We ran PBEsol on CaHN (Pnma) and found that its S-wave velocity of the polycrystalline material is 3.893 km s⁻¹ and its Debye temperature ΘD from the average sound velocity is 576.9 K. When ordered MgTe0.75S0.25 (Cm) is calculated with PET-MAD-S 1.6 (machine-learned potential), the S-wave velocity of the polycrystalline material is 1.925 km s⁻¹ and the Debye temperature ΘD from the average sound velocity is 206.1 K.